DFT results

[HSE06+BSE] tetragonal CuScS2 (P-4m2): reflectance at 589 nm = 27.23 %, index of refraction at 589 nm = 3.182
[mBEEF] rhombohedral Au6Al (R-3), pressurized to 20 GPa: reflectance at 589 nm = 77.90 %, index of refraction at 589 nm = 0.879, extinction coefficient κ (λ = 589 nm) = 3.518, index of refraction at 193 nm = 1.765, extinction coefficient κ (λ = 193 nm) = 1.457
[rev-vdW-DF2] orthorhombic B3N2P (Fmm2), pressurized to 3 GPa: reflectance at 589 nm = 35.70 %, index of refraction at 589 nm = 3.955, extinction coefficient κ (λ = 589 nm) = 0.227, index of refraction at 193 nm = 1.766, extinction coefficient κ (λ = 193 nm) = 0.798
[DFT (r2SCAN)] tetragonal TaCo4Ti5 (P4/mmm) (remark: doubtful: the cells may be in different spin or electronic states, so their differences needn't come from the stated change): reflectance at 589 nm = 49.69 %, index of refraction at 589 nm = 3.739, extinction coefficient κ (λ = 589 nm) = 2.696, index of refraction at 193 nm = 0.784, extinction coefficient κ (λ = 193 nm) = 2.343
[BEEF-vdW] AlB3NP3 (Pm): reflectance at 589 nm = 27.61 %, index of refraction at 589 nm = 3.199, extinction coefficient κ (λ = 589 nm) = 0.214, index of refraction at 193 nm = 2.469, extinction coefficient κ (λ = 193 nm) = 3.019
[DFT-PBEsol] La2Cu3AlSn4 (P-4m2): reflectance at 589 nm = 58.12 %, index of refraction at 589 nm = 3.377, extinction coefficient κ (λ = 589 nm) = 3.619, index of refraction at 193 nm = 0.944, extinction coefficient κ (λ = 193 nm) = 2.345
[DFT (r2SCAN)] tetragonal ZrPt5Ag2 (I4/mmm): reflectance at 589 nm = 56.78 %, index of refraction at 589 nm = 3.821, extinction coefficient κ (λ = 589 nm) = 3.482, index of refraction at 193 nm = 1.343, extinction coefficient κ (λ = 193 nm) = 1.859
[DFT-PBEsol] orthorhombic ordered SnSe0.5S1.5 (Pmc2_1), same cell size and shape as Pb2SeS3: reflectance at 589 nm = 46.14 %, index of refraction at 589 nm = 3.878, extinction coefficient κ (λ = 589 nm) = 2.237, index of refraction at 193 nm = 1.227, extinction coefficient κ (λ = 193 nm) = 1.938
[TPSS] hexagonal BaRhO3 (barium rhodate) (P6_3/mmc): reflectance at 589 nm = 19.43 %, index of refraction at 589 nm = 2.559, extinction coefficient κ (λ = 589 nm) = 0.194, index of refraction at 193 nm = 1.569
[SCAN] tetragonal W3CrO12 (I4mm), same cell size and shape as W3MoO12: reflectance at 589 nm = 29.35 %, index of refraction at 589 nm = 2.700, index of refraction at 193 nm = 0.969, extinction coefficient κ (λ = 193 nm) = 1.475
[vdW-DF2] HgTe (P63/mmc), at 4 GPa: reflectance at 589 nm = 41.78 %, index of refraction at 589 nm = 3.305, extinction coefficient κ (λ = 589 nm) = 2.043, index of refraction at 193 nm = 1.225, extinction coefficient κ (λ = 193 nm) = 1.527; vs measured: HgTe (F-43m) at ambient pressure: refractive index = 3.753 (at 589 nm)
[HSE06+BSE] orthorhombic Al4CO4 (aluminum tetraoxycarbide) (Cmc2_1), +0.5% strain applied along the [100] axis: reflectance at 589 nm = 9.904 %, index of refraction at 589 nm = 1.919; vs measured: unstrained Al4CO4 (orthorhombic): refractive index = 1.985 (at 589 nm, least principal value)
[DFT-PBEsol] cubic SbRuO3 (Pm-3m) (remark: doubtful): reflectance at 589 nm = 56.55 %, index of refraction at 589 nm = 1.561, extinction coefficient κ (λ = 589 nm) = 2.795
[DFT-PBEsol] hexagonal WNi3 (P6_3/mmc): reflectance at 589 nm = 65.46 %, index of refraction at 589 nm = 5.194, extinction coefficient κ (λ = 589 nm) = 4.668, index of refraction at 193 nm = 1.085, extinction coefficient κ (λ = 193 nm) = 2.269
[DFT-PBEsol] In2BPAs2 (Pm): reflectance at 589 nm = 42.66 %, index of refraction at 589 nm = 4.021, extinction coefficient κ (λ = 589 nm) = 1.685, index of refraction at 193 nm = 1.208, extinction coefficient κ (λ = 193 nm) = 2.399
[DFT-PBEsol] orthorhombic CaCdCu4O6 (Pmm2): reflectance at 589 nm = 25.52 %, index of refraction at 589 nm = 1.897, extinction coefficient κ (λ = 589 nm) = 1.340, index of refraction at 193 nm = 1.755, extinction coefficient κ (λ = 193 nm) = 1.081